Ni2PdAl3 [P4/mmm] by DFT (r2SCAN) => B_0 175 GPa
hexagonal Au2InSb [P-6m2] by DFT (r2SCAN) => B_0 90 GPa
LiIr [P-6m2] by DFT (r2SCAN) => B_0 157 GPa
tetragonal FeNiZn [I4mm] by DFT (r2SCAN) => B_0 158 GPa
tetragonal DyAgTe2 [P-42_1m] by r²SCAN+rVV10 => B_0 48 GPa
tetragonal Hf4NbC4 [I4/m] by DFT (r2SCAN) => B_0 213 GPa
rhombohedral SrCuZn2 [R3m] by DFT (r2SCAN) => B_0 52 GPa
monoclinic Sc6SiP2Te3 [C2/m] by DFT (r2SCAN) => B_0 80 GPa
G-La2Si2O7 [P21/c] by DFT (r2SCAN) => B_0 88 GPa
orthorhombic Ba3Hg10In [Immm] by DFT (r2SCAN) => B_0 36 GPa
cubic Cr6AlSi [Pm-3] by DFT (r2SCAN) => B_0 84 GPa
Fe3Ni5 [Cmmm] by DFT (r2SCAN) => B_0 202 GPa